AgCrPd14 in P4/mmm, neutral vacant Pd site (site 4 of 5), 32-atom simulation cell, with respect to the elemental phases by GGA-PBEsol => defect formation energy 1.40 eV